First-principles data

Task: estimate the transition-state theory on r2SCAN+rVV10 result for Mo(CO)6 adsorbed on a full inhibitor layer of trimethoxy(propyl)silane (bound by Si(nPr)(OMe)3 → SiC5H13O2* + CH2O* + ½ H2; 2.0 per nm²), less one molecule per cell, on clean Mo(110) (1.54 nm² cell) (remark: not checked against measurements; the adsorbed molecule has taken so much charge that it has all but reacted; the inhibitors move aside, over an unknown barrier; with estimated vibrations).
Answer: Arrhenius E$_{a}$ for molecular desorption at 250 °C 5.65 eV, log₁₀ of the Arrhenius prefactor for desorption of the intact molecule, in s⁻¹, at 250 °C 20.5, decadic logarithm of the molecular desorption rate constant in s⁻¹ at 150 °C -46.8, decadic logarithm of the molecular desorption rate constant in s⁻¹ at 250 °C -33.9 and decadic logarithm of the molecular desorption rate constant in s⁻¹ at 350 °C -25.2

Task: estimate the HSE06 result for As$_\text{i}$ in zinc selenide (ZnSe) (remark: a lower state may be missing; the guest may have taken a host atom's site; a further charge may be stable; this method missed its lab check).
Answer: most positive stable charge 3 e

Task: estimate the LDA on r2SCAN+rVV10 geometries result for S substituting for N at the 180° domain wall on (10$\bar{1}$0) in wurtzite AlN (the zigzag inversion boundary IDB*, charge +1, one defect per 93 Å² of wall, wall moving held flat) (remark: not checked against measurements).
Answer: clean-wall barrier for an equal wall area 2.976 eV

Task: estimate the RPBE result for a threefold-coordinated Si atom bonded to one Ge, one O and one Si near the interface of SiO$_{2}$ with Si$_{0.5}$Ge$_{0.5}$(001) pseudomorphically strained to Si (0.7 Å into the Si0.5Ge0.5 from interface 2, total charge 0, reaction: Si-H → bare Si + H in a nearby bond) (remark: one path at one site in one model; the same calculation in HSE06 missed its lab check).
Answer: forward activation energy 2.65 eV, reverse energy barrier 0.68 eV and reaction energy 1.97 eV

Q: What does scalar-relativistic r2SCAN give for the beryllium–argon neutral-atom pair in isolation (lowest electronic state found, spin-unrestricted)?
A: The expectation value of S² at a separation of 1.3 Å is 0.00, the expectation value of S² at a separation of 1.4 Å is 0.00, the expectation value of S² at a separation of 1.5 Å is 0.00, the expectation value of S² at a separation of 1.6 Å is 0.00, the expectation value of S² at a separation of 1.8 Å is 0.00 and the expectation value of S² at a separation of 2 Å is 0.00.

Task: estimate the rev-vdW-DF2//r2SCAN+rVV10 result for tetrakis(dimethylamido)hafnium adsorbed on a full inhibitor layer of butylphosphonic acid (bound by BuPO3H2 → PC4H10O3* + ½ H2; 5.4 per nm²) on bare Cu(111) (1.48 nm² cell) (remark: not checked against measurements).
Answer: molecular adsorption energy, E(surface + molecule) − E(surface) − E(molecule) -0.48 eV

Q: What does r2SCAN-D4//ωB97X-D3(BJ) give for gaseous PdBr2 (name: palladium dibromide)?
A: The S–T gap E$_{triplet}$ − E$_{singlet}$ (without ZPVE) is -0.01 eV.

Q: What does LAK on r2SCAN geometries give for an O atom (of a hydroxyl; neighbours Ga at 1.96 Å (which has 4 O), Zn at 1.99 Å (4 O), Zn at 2.14 Å (4 O); H at 1.017 Å; 1.02 Å from the defect) at interstitial H (charge -1; as a hydroxyl; nearest metals Ga at 2.4 Å, Zn at 2.5 Å, Zn at 2.5 Å, Zn at 2.7 Å and Ga at 2.7 Å) in non-crystalline In–Ga–Zn oxide with [In]:[Ga]:[Zn] = 1:3:2 (remark: such values missed their lab check; a learned potential made the glass; metals trap two of the electrons, and in HSE06 such forms are almost never as stable as charge +1; includes a lasting rearrangement of the glass; the sign means little, as η is near 1)?
A: The ¹⁷O quadrupole coupling C_Q (eQV_zz/h) is -3.64 MHz and the quadrupolar asymmetry is 0.93.

Task: estimate the HSE06 (relaxed in HSE06) result for interstitial F in amorphous InGaZnO$_{4}$ (cooling rate of 3 × 10¹² K/s) (at a site where it rests at charge -1 as a fluoride ion, with F bonded to Zn at 1.89 Å, Ga at 2.09 Å, Fermi level at the conduction band minimum, against ½F2) (remark: a learned potential made the glass; not checked against measurements; one site in one model; includes a lasting rearrangement of the glass).
Answer: formation energy at charge -1 -2.73 eV

Task: estimate the detailed balance with unit sticking on rev-vdW-DF2 result for MoO2 adsorbed on Mo/N-terminated β-Mo2N(001) (remark: this method missed its lab check on binding energies).
Answer: log10 of the desorption rate constant in s⁻¹ at 200 °C -47.8, log10 of the desorption rate constant in s⁻¹ at 300 °C -36.3 and log10 of the desorption rate constant in s⁻¹ at 400 °C -28.2

Task: estimate the r2SCAN+rVV10 result for the band of the O-H stretch of weakly hydrogen-bonded OH bonded to Si (2 modes per cell) at the reacting site after the step O-H* + Si(nPr)(OMe)3 → O-Si(nPr)(OMe)2* + MeOH on Q³ α-cristobalite SiO$_{2}$(101) surface (4.9 SiOH nm⁻²) (1.6 nm² cell) (remark: such values missed their lab check in r2SCAN+rVV10; the product may have lower forms; rough for a hydrogen-bonded group).
Answer: Morse estimate of the anharmonic vibrational wave number 3531 cm^-1

Q: What does RPBE give for Cl on Al's site in Al3Zr (I4/mmm) (the 4c Al site, D023 structure) (remark: not checked against measurements)?
A: The defect formation energy relative to the lowest-energy Cl site at the Al-rich limit where a native defect becomes spontaneous is 2.23 eV, the defect formation energy relative to the lowest-energy Cl site at the Zr-rich limit where a native defect becomes spontaneous is 0.18 eV and the defect formation energy relative to the lowest-energy Cl site, with chemical potentials halfway between their extremes is 0.59 eV.

Task: estimate the r2SCAN+rVV10 result for polar orthorhombic (Pca21) ZrO2 with Y on 6.25% of the cation sites, Sc on 6.25% of the cation sites and compensating vacancies on 3.12% of the O sites (stress-free, one quasi-random Zr28Y2Sc2O62 cell) (remark: a more distorted form of the stress-free polar phase is lower).
Answer: average Z*$_{Born}$(Y) 3.95 e, average Z*$_{Born}$(Zr) 5.31 e, average Z*$_{Born}$(Sc) 4.01 e and average Z*$_{Born}$(O) -2.65 e

Task: estimate the r2SCAN result for a suspended (110)-oriented film, 1.09 nm in thickness, of iridium (Ir) (Fm$\bar{3}$m, no. 225) (8 atomic layers, with 9.5 O atoms/nm² adsorbed in an ordered layer on the top face, 300 K, current along [1-10]) (remark: not checked against measurements).
Answer: ballistic conductance per unit width at E − E$_{F}$ = -0.2 eV 17.2 G₀/nm, ballistic conductance per unit width at E − E$_{F}$ = -0.1 eV 19.2 G₀/nm, ballistic conductance per unit width at E − E$_{F}$ = +0.1 eV 18.3 G₀/nm and ballistic conductance per unit width at E − E$_{F}$ = +0.2 eV 18.9 G₀/nm

Q: What does RPBE ΔSCF on r2SCAN+rVV10 geometries give for a surface Ru atom (bonded to 6 Al and 4 Ru, and to F of the adsorbate; level with the adsorbate-free surface's top heavy atom; one of 3 alike) beside reacted SF4 (split into FS (on Ru), F (on Al) and 2 × F (on Al and Ru)) on clean (110)-oriented RuAl surface (coverage 1.00 per nm²) (remark: its lab check passed, but had no case like this; other products may be lower)?
A: The ruthenium 3d5/2 core-electron binding energy shift (ΔCEBE) from the same level in the substrate is -0.19 eV.

Q: What does r2SCAN ΔSCF on HSE06 geometries give for a Si atom (bonded to 3 O at 1.60 to 1.65 Å and 1 Si at 2.58 Å; 1.4 Å from the defect's centre; 3.3 Å into the amorphous SiO2 from the interface) at an O vacancy (charge 0; 3.1 Å into the amorphous SiO2 from the interface) in a stack of amorphous HfO2 on amorphous SiO2 (remark: atoms' shifts narrowly missed their lab check; one small model of the interface; the frozen core made Si's shifts 12% too large in test molecules)?
A: The Si 2p XPS peak shift toward higher binding energy from the average position inside the amorphous SiO$_{2}$ before the defect is introduced is -0.44 eV.

Task: estimate the HSE06 result for Fe$_\text{Al}$ in corundum (alumina) (net spin 4 μB at charge -1 and 3 μB at charge -2).
Answer: ΔQ (-1/-2) 1.48 amu^½ Å and maximum ionic displacement between the -1 and -2 charge states 0.12 Å

Task: estimate the HSE06 + Boltzmann transport with a constant relaxation time result for AlTi$_{2}$C MAX phase (P6$_{3}$/mmc, no. 194) (r2SCAN structure) (remark: the same calculation in r2SCAN missed its lab check on Hall coefficients for a constant mean free path; so anisotropic that a polycrystal's value can lie far from the mean).
Answer: ordinary low-field Hall coefficient R$_{H}$ for B ∥ a at 295 K (negative for electrons) -6.57 ×10⁻¹⁰ m³/C, ordinary Hall resistivity per unit field ρ$_{H}$/B at 295 K for weak B along c (negative for electron-like conduction) 1.22 ×10⁻¹⁰ m³/C and ordinary ⟨R$_{H}$⟩ (295 K, B → 0, orientation average) -3.97 ×10⁻¹⁰ m³/C

Q: What does a collision-limit estimate on ωB97M(2)//PBE0-D3(BJ) give for the gas-phase reaction TiCpBr3 → TiCpBr2 + Br (remark: not checked against measurements)?
A: The maximum possible log10 k∞ at 200 °C, k∞ in s⁻¹ is -16.5, the maximum possible log10 k∞ at 300 °C, k∞ in s⁻¹ is -10.7 and the maximum possible log10 k∞ at 400 °C, k∞ in s⁻¹ is -6.6.

Q: What does r2SCAN ΔSCF on r2SCAN+rVV10 geometries give for a clean (10$\bar{1}$0)-oriented AlN surface (remark: its lab check passed, but had no case like this)?
A: The N 1s core-level binding energy of an interior atom about 4 Å below the surface (relative to vacuum, calibrated against one experimental peak) is 401.11 eV.

Task: estimate the rev-vdW-DF2 result for Al(CH$_{3}$)I adsorbed on the Al/Sc-terminated Al$_{3}$Sc(111) surface.
Answer: Bader net charge Q$_{ads}$ -0.36 e, adsorbate-induced work function change, one adsorbate per 1.16 nm² 0.04 eV and highest harmonic wavenumber of the adsorbate 3020 cm^-1

Task: estimate the PBEsol result for polar Pca2₁ Hf$_{0.5}$Zr$_{0.5}$O$_{2}$ containing Mg on 3.12% of cation sites together with compensating O-site vacancies on 1.56% of O sites ((111) film at -3% biaxial strain, one quasi-random Zr16Hf15MgO63 cell, uniform polarization reversal with oxygen crossing the cation planes, through Pbcm) (remark: not checked against measurements).
Answer: ferroelectric switching barrier 124.2 meV per formula unit, energy of the switched state relative to the initial state, with the dopant sites unchanged 1.5 meV per formula unit and P$_{sp}$ (half the switching charge along c) 66.3 μC/cm2

Task: estimate the HSE06 (relaxed in HSE06) result for interstitial H in amorphous In-Zn oxide (In:Zn = 5:1) (remark: a learned potential made the glass; not checked against measurements; the RPA puts such levels lower in energy).
Answer: SD over samples of ε(+1/-1) (most stable site for each charge, hydride only at q = -1) 0.06 eV

Q: What does scalar-relativistic r2SCAN give for the nickel–hafnium neutral-atom pair in isolation (lowest electronic state found, head-on collision, by centre-of-mass energy) (remark: not checked against measurements; lacks spin-orbit coupling, which matters here)?
A: The distance of closest approach at 1 eV is 1.650 Å, the distance of closest approach at 3 eV is 1.581 Å, the distance of closest approach at 10 eV is 1.445 Å, the distance of closest approach at 30 eV is 1.268 Å and the distance of closest approach at 100 eV is 1.048 Å.

Task: estimate the HSE06 result for Au-for-S substitution in a freestanding 2H-phase MoS$_{2}$ monolayer (remark: not checked against measurements).
Answer: formation energy when neutral (from fcc Au and α-S) 3.36 eV

Q: What does HSE06 + Boltzmann transport with a constant relaxation time give for PtBaSi (P2$_{1}$3, no. 198) (r2SCAN structure) (remark: the same calculation in r2SCAN missed its lab check on Hall coefficients for a constant mean free path)?
A: The ordinary low-field Hall coefficient R$_{H}$ at 295 K (negative for electrons) is 10.8 ×10⁻¹⁰ m³/C.

Task: estimate the DD-r2SCAN result for Te$_\text{O}$ in baddeleyite-type hafnium oxide (on the O site with 3 Hf neighbours at a mean 2.08 Å, net spin 0 μB at charge +2 and 1 μB at charge +1) (remark: it has rearranged away from the named sites; one charge is never the lowest (negative U)).
Answer: E(+2/+1) - E$_{VBM}$ 3.46 eV and E$_{CBM}$ - E(+2/+1) 3.12 eV

Task: estimate the RPBE//rev-vdW-DF2 result for the reaction Al(CH3CH(CH2)CH3)(hfac)* → Al(hfac)* + CH3CH(CH2)CH3* on Al-terminated θ-CuAl2(001) (hfac: hexafluoroacetylacetonate) (remark: this method puts whole depositions too far uphill).
Answer: surface reaction energy ΔE, each adsorbate in its own cell 0.95 eV

Task: estimate the ωB97M-V/SMD//B3LYP-D4 result for the aqueous cleavage of the Si-O bond of Si(OH)2(O⁻)-OSiH3 (a cluster model of SiO2 in an alkali) by water (helped by H3PO4) (3 further explicit waters, etchant at 1 mol/L, associative path) (remark: this method missed its lab check).
Answer: G$_{rel}$ of the product complex (25 °C, reference: infinitely separated reactants) -39.9 kJ/mol

Q: What does r2SCAN give for Li$_\text{Zr}$ in monoclinic zirconia (P2$_{1}$/c, no. 14) (in its lowest form at each charge) (remark: not checked against measurements)?
A: The minimum principal component of the elastic dipole tensor, charge state -1, Fermi level at the valence band maximum (positive for expansion) is -7.0 eV, the intermediate principal value of the force dipole tensor (elastic dipole, positive for dilation of the crystal) in the -1 charge state, E$_{F}$ at the valence band top is 0.8 eV and the largest elastic dipole eigenvalue at charge -1, Fermi energy at the valence-band maximum (positive if the lattice expands) is 9.8 eV.

Task: estimate the optB88-vdW//rev-vdW-DF2 result for the reaction Rh(EtCp)(chd)* + O* → Rh(chd)* + cyclo[C(CH2CH3)(O)CHCHCHCH]* on Rh(211) (chd: 1,3-cyclohexadiene) (remark: the same calculation in rev-vdW-DF2 missed its lab check; a much lower path may exist; only an estimate, as no saddle converged).
Answer: activation energy E$_{a}$ (reference: reactants adsorbed separately) 2.44 eV

Task: estimate the ωB97M-V//ωB97X-D3(BJ) result for the gas-phase dissociative electron attachment e⁻ + GaMe2Et → GaMeEt⁻ + CH3 (remark: not checked against measurements).
Answer: thermodynamic energy threshold E$_{thr}$ at 0 K 2.20 eV